First-principles data

formula, symmetry, theory, remark, CBM effective mass [m₀]
Ge2N2O, Cc, GGA-PBEsol, -, 0.31
PbGeZrTiO6, Pmm2, GGA-PBEsol, doubtful, 0.42